{"compound": "SrCu₄Ag", "space_group": "#65", "method": "r2SCAN", "formation energy [eV/atom]": -0.07}
{"compound": "Li2SnP2O7", "space_group": "P-1", "method": "r2SCAN", "formation energy [eV/atom]": -2.29}
{"compound": "KNa2InCl6", "space_group": "R3", "method": "r2SCAN+rVV10", "formation energy [eV/atom]": -1.90}
{"compound": "LiLaPu₂N₄", "space_group": "#63", "method": "r2SCAN", "formation energy [eV/atom]": -1.41}
{"compound": "C₁₀H₁₂N₂O₆SZn", "space_group": "#15", "method": "r2SCAN+rVV10", "formation energy [eV/atom]": -0.51}
{"compound": "Mg₅Pt₄Au", "space_group": "#123", "method": "r2SCAN", "formation energy [eV/atom]": -0.85}
{"compound": "Ti₃Co₄Ge₄", "space_group": "#71", "method": "r2SCAN", "formation energy [eV/atom]": -0.44}
{"compound": "LaAgZnAs₂", "space_group": "#156", "method": "r2SCAN", "formation energy [eV/atom]": -0.81}
{"compound": "NbFe₄Co", "space_group": "#216", "method": "r2SCAN", "formation energy [eV/atom]": 0.06}
{"compound": "CsTaBr₆", "space_group": "#216", "method": "r2SCAN+rVV10", "formation energy [eV/atom]": -1.34}
{"compound": "MgMn₃Ru₃As₄", "space_group": "#187", "method": "r2SCAN", "formation energy [eV/atom]": -0.39}
{"compound": "Ba2ScF8", "space_group": "C2/m", "method": "r2SCAN", "formation energy [eV/atom]": -3.77}
{"compound": "Zr₄PtCu", "space_group": "#65", "method": "r2SCAN", "formation energy [eV/atom]": -0.45}
{"compound": "Ir₄InSn₆", "space_group": "#121", "method": "r2SCAN", "formation energy [eV/atom]": -0.22}
{"compound": "MgF₂·2H₂O", "space_group": "#12", "method": "r2SCAN+rVV10", "formation energy [eV/atom]": -1.99}
{"compound": "Ti₅AgZn₄", "space_group": "#123", "method": "r2SCAN", "formation energy [eV/atom]": -0.20}
{"compound": "SrMgPd₂Ga₄", "space_group": "#166", "method": "r2SCAN", "formation energy [eV/atom]": -0.53}
{"compound": "Ce₂OsN₃", "space_group": "#71", "method": "r2SCAN", "formation energy [eV/atom]": -1.27}
{"compound": "Rh3Zn2Sn", "space_group": "P4/mmm", "method": "r2SCAN", "formation energy [eV/atom]": -0.47}
{"compound": "Li₅TiCl₈", "space_group": "#65", "method": "r2SCAN+U", "formation energy [eV/atom]": -2.01}
{"compound": "Y₂MgNiO₆", "space_group": "#14", "method": "r2SCAN+U", "formation energy [eV/atom]": -2.85}
{"compound": "Zr₄Fe₂In₅", "space_group": "#10", "method": "r2SCAN", "formation energy [eV/atom]": -0.32}
{"compound": "Ba₂Sr₂Au", "space_group": "#123", "method": "r2SCAN", "formation energy [eV/atom]": -0.35}
{"compound": "C10H12N4O4", "space_group": "P21", "method": "r2SCAN+rVV10", "formation energy [eV/atom]": -0.31}
{"compound": "Mg6In5Al", "space_group": "Immm", "method": "r2SCAN", "formation energy [eV/atom]": -0.11}
{"compound": "Zr4Rh3Pd", "space_group": "Pm", "method": "r2SCAN", "formation energy [eV/atom]": -0.82}
{"compound": "CsPa2S5", "space_group": "Immm", "method": "r2SCAN+rVV10", "formation energy [eV/atom]": -1.87}
{"compound": "NaIrIO₆", "space_group": "#149", "method": "r2SCAN", "formation energy [eV/atom]": -0.79}
{"compound": "Sr₂CaGa₂", "space_group": "#127", "method": "r2SCAN", "formation energy [eV/atom]": -0.37}
{"compound": "Hf₄ZrMo", "space_group": "#12", "method": "r2SCAN", "formation energy [eV/atom]": 0.02}
{"compound": "Ca8Ir2Sn", "space_group": "C2", "method": "r2SCAN", "formation energy [eV/atom]": -0.36}
{"compound": "Tl₃MnPu₂Te₆", "space_group": "#12", "method": "r2SCAN+rVV10", "formation energy [eV/atom]": -0.81}